Computed values

1. GeSc2SeTe3 (space group Imm2), +0.8% uniaxial strain along [010]: PBEsol elastic strain energy 0.588 meV atom⁻¹, uniaxial normal stress (compression negative) 1.046 GPa
2. WAs2O7 (space group P21/c): PBEsol hole effective mass (harmonic mean over directions) 1.998 mₑ
3. iron monoantimonide (space group P6₃/mmc, hexagonal), spins ferromagnetic: WC DOS near EF (about ±0.4 eV) 0.896 states/eV per atom, spin polarization near the Fermi level -35.29 %, largest atomic spin magnetic moment 1.232 μ_B
4. ordered Ta₀.₅Nb₀.₅N (space group C2, monoclinic): PBE volume per atom 10.9 Å3/atom
5. Al1 B2 Ti3 (space group P6₃/mmc, hexagonal): PBE volume per atom 13.9 Å3/atom
6. As1 Cl6 K2 Na1 (space group Fm-3m, cubic), at 4 GPa: PBE+rVV10L hole effective mass (harmonic mean over directions) 2.002 mₑ
7. Cd1 Ge1 Mg1 O6 Si1 (space group R3, rhombohedral), +3% biaxial strain in the (0001) plane: r2SCAN me* 0.30 mₑ
8. Ge5 Se2 Sn1 Te4 (space group Cm, monoclinic), -1% uniaxial strain along [001]: PET-OMat-S (machine-learned potential) elastic strain energy 0.586 meV atom⁻¹, uniaxial normal stress (compression negative) -0.711 GPa
9. Nb1 Pd1 S6 Ta1, nanosheet, +2% biaxial strain in its plane: PBEsol ⟨dNN⟩ 2.404 Å, thickness t measured between outermost atomic centres 3.580 Å, d_min(Pd–first shell) 2.331 Å, maximum distance from Pd to its first-shell neighbors 2.352 Å
10. t-selenium, -2.4% biaxial strain in the (10-10) plane: PBE+D3(BJ) elastic strain energy 5.874 meV atom⁻¹, mean in-plane stress σ∥ (positive = tensile) -1.541 GPa
11. CdGeAs4P2 (space group P-6m2), at 6 GPa: PBEsol a 3.521 Å, unit cell dimension c 13.04 Å, crystallographic density Dx 6.487 g/cm³, ⟨dNN⟩ 2.550 Å, d_min(Ge–first shell) 2.637 Å, maximum distance from Ge to its first-shell neighbors 2.637 Å
12. Au1 O4 Re1 (space group I4₁/a, tetragonal): PBEsol+U (remark: doubtful) hole effective mass (harmonic mean over directions) 1.537 mₑ
13. PtPdF8 (space group C2), +1% uniaxial strain along [100], other dimensions held: PBE (remark: doubtful: the k-points may have missed a band edge, or a crossing of bands) me* 3.47 mₑ
14. Ge2 Nb1 Si2 Ti3 (space group Pmmm, orthorhombic): r2SCAN volume per atom 15.6 Å3/atom
15. Sb2MnFeO6 (space group R3): PBE (remark: not the ground state) DOS near EF (about ±0.2 eV) 0.411 states/eV per atom, largest atomic spin magnetic moment 3.502 μ_B
16. Hf2 Pt1 S5 Se1, nanosheet: PBE calculated band gap 1.11 eV